First-principles data

* H-terminated Si(110) (one H per surface Si atom), etch step I2(g) → I (on the site's neighbour I) + I (on the site's neighbour Si), with the surface's Si-Si (the named bond) parted (the first reaction of I2 near the Si-Si chain bond of (*Si)(*SiH)SiI2; once the site has reacted with 1 HI), computational cell spanning 1.25 nm² in the surface plane: r2SCAN+rVV10 TS bond distance of the I–I bond cleaved in the reaction 3.00 Å, lower limit on the imaginary-mode frequency ν_i at the saddle point 357 cm⁻¹
* Mn replacing Si at the coincidence-lattice interface between Si-terminated CoSi2(111) and N-terminated TaN(0001) in the WC structure, 0.86 nm² of interface per solute atom, surface cell ratio 7:12, relative rotation 10.9°, residual TaN strain -2.2% / -2.2%: GGA-PBEsol (remark: the same calculation in r2SCAN missed its lab check; an idealized interface, with no sites tried inside the TaN; a lower structure may exist; the clean interface may be only metastable; the conductor would break within itself first; the fracture surfaces are metastable) change in ideal work of separation per segregant atom, Rice-Wang thermodynamic model, segregant on the CoSi2 fracture surface (negative if embrittling) -0.22 eV